Computed values

formula	space group	method	elastic constant C46 [GPa]
monoclinic Ca2GaMoO6	P2_1/c	r2SCAN+U	-8.5